Simulation summary

Crystal & Space group & Case & Method & Result \\
\hline
Ti2TaMoC3 & No. 1 & - & HSE12 & theoretical band gap Eg 0.00 eV \\
RuCo4Ni3 & Pmm2 & - & BLYP & magnetization M 0.88 μ_B/atom \\
CaLaScCu6 & No. 191 & - & DFT (PBEsol) & volume 17.7 Å^3/atom \\
USn & No. 166 & uniaxial [0001] strain of +0.8% & DFT (LDA) & DOS within ~0.2 eV of EF 2.437 states/eV per atom; mean Fermi velocity ⟨vF⟩ 2.334 10⁵ m/s; electron spin polarization in an energy window around EF 38.23 %; max. atomic spin moment ms 1.592 Bohr magnetons; E_strain 0.841 meV per atom; uniaxial stress (+ tensile, − compressive) 1.524 GPa \\